corundum (aluminum(III) oxide), La-on-Al substitution next to a La-on-Al substitution, charge +1, spin 1/2, about C1 symmetry, nucleus: O with 4 Al at 1.84 to 1.99 Å, 2.57 Å from the atom with the most spin by DD-PBE0 on HSE06 geometries → isotropic ¹⁷O hyperfine coupling a -3.39 MHz, axial ¹⁷O hyperfine coupling b (A∥ = a + 2b) -4.05 MHz, quadrupole coupling eQVzz/h of ¹⁷O 2.38 MHz, net spin on the atom (in its Voronoi cell) 0.020 electrons
monoclinic HfO2 (P21/c), Rh on Hf's site, charge +2, spin 3/2, about C1 symmetry, nucleus: O with 3 Hf at 2.05 to 2.12 Å, 5.18 Å from the atom with the most spin by DD-PBE0 on HSE06 geometries (remark: a lower, rearranged state exists) → isotropic ¹⁷O hyperfine coupling a -3.82 MHz, axial ¹⁷O hyperfine coupling b (A∥ = a + 2b) -4.97 MHz, net spin on the atom (in its Voronoi cell) 0.088 electrons
beta-gallium sesquioxide (C2/m), Ca-on-Ga substitution next to an In-on-Ga substitution, charge +1, spin 1, on the Ga site with 6 O at a mean 2.00 Å and the Ga site with 6 O at a mean 2.00 Å, about C1 symmetry, nucleus: O with 2 Ga at 1.91 to 2.08 Å and 1 Ca at 2.32 Å, with the most spin by r2SCAN on HSE06 geometries (remark: in a test radical the isotropic part was over 25% off the all-electron value) → isotropic ¹⁷O hyperfine coupling a -46.2 MHz, axial ¹⁷O hyperfine coupling b (A∥ = a + 2b) -54.5 MHz
cassiterite (tin(IV) oxide), Ga-on-Sn substitution next to a Sb-on-Sn substitution, charge +1, spin 1/2, about Cs symmetry, nucleus: O with 1 Ga at 2.16 Å and 2 Sn at 2.18 to 2.21 Å, with the most spin by r2SCAN on HSE06 geometries (remark: in a test radical the isotropic part was over 25% off the all-electron value) → isotropic ¹⁷O hyperfine coupling a -83.9 MHz, axial ¹⁷O hyperfine coupling b (A∥ = a + 2b) -105 MHz
magnesium monoxide, N-on-O substitution next to a Na-on-Mg substitution, charge +1, spin 1/2, about Cs symmetry, nucleus: O with 6 Mg at 2.09 to 2.15 Å, 2.71 Å from the atom with the most spin, mean of 2 alike by DFT-HSE06 (remark: this charge is never the stable one) → isotropic ¹⁷O hyperfine coupling a -4.16 MHz, axial ¹⁷O hyperfine coupling b (A∥ = a + 2b) -4.54 MHz, net spin on the atom (in its Voronoi cell) 0.024 electrons, net s spin on the atom (in its PAW sphere) 0.001 electrons, net p spin on the atom (in its PAW sphere) 0.021 electrons
α-quartz SiO2 (P3221), B on Si's site next to interstitial Na, charge -1, spin 1/2, about C1 symmetry, nucleus: O with 2 Si at 1.60 to 1.66 Å, 1.66 Å from the atom with the most spin by r2SCAN on HSE06 geometries (remark: this charge is never the stable one; in a test radical the isotropic part was over 25% off the all-electron value) → isotropic ¹⁷O hyperfine coupling a -59.4 MHz, axial ¹⁷O hyperfine coupling b (A∥ = a + 2b) -2.54 MHz
antiferrodistortive strontium titanium trioxide, Al-on-Ti substitution next to H in an interstitial position, charge +1, spin 1/2, about C1 symmetry, nucleus: O with 1 H at 1.82 Å, 1 Al at 1.89 Å, 1 Ti at 2.22 Å and 3 Sr at 2.71 to 2.86 Å, 2.37 Å from the atom with the most spin by r2SCAN on HSE06 geometries (remark: some of the distortion may be the host's own; in a test radical the isotropic part was over 25% off the all-electron value) → isotropic ¹⁷O hyperfine coupling a -59.9 MHz, axial ¹⁷O hyperfine coupling b (A∥ = a + 2b) -61.1 MHz
monoclinic zirconium(IV) oxide (P21/c), Mn-on-Zr substitution, charge 0, spin 3/2, about C1 symmetry, nucleus: O with 1 Mn at 2.03 Å and 3 Zr at 2.17 to 2.31 Å, 2.03 Å from the atom with the most spin by DD-PBE0 on HSE06 geometries → isotropic ¹⁷O hyperfine coupling a -0.27 MHz, axial ¹⁷O hyperfine coupling b (A∥ = a + 2b) 2.08 MHz, quadrupole coupling eQVzz/h of ¹⁷O -2.81 MHz, net spin on the atom (in its Voronoi cell) -0.013 electrons